We ran r²SCAN on ordered Hf0.5Ti0.5PdW [Imm2, orthorhombic] and found that its maximum distance from Hf to its first-shell neighbors is 3.282 Å.
When monoclinic hafnia [P2_1/c, monoclinic] (at p = 6 GPa) is calculated with r²SCAN, the maximum distance from Hf to its first-shell neighbors is 2.203 Å and the (V − V0)/V0 is -3.118 %.
We ran r²SCAN on ordered YHf0.5Ti1.5Ir2 [C222, orthorhombic] and found that its maximum distance from Hf to its first-shell neighbors is 2.614 Å.
We ran r²SCAN on MgHfAg4 [Cmmm, orthorhombic] (at p = 6 GPa) and found that its maximum distance from Hf to its first-shell neighbors is 2.936 Å and its (V − V0)/V0 is -4.837 %.
When C49 hafnium disilicide [Cmcm, orthorhombic] (at p = 4 GPa) is calculated with r²SCAN, the maximum distance from Hf to its first-shell neighbors is 2.917 Å and the (V − V0)/V0 is -2.855 %.
We ran rVV10 on Hf3S4Te2 [C2/m, monoclinic] ((100) biaxial strain, ε = +1%) and found that its maximum distance from Hf to its first-shell neighbors is 2.888 Å and its lattice strain perpendicular to the (100) planes is -1.029 %.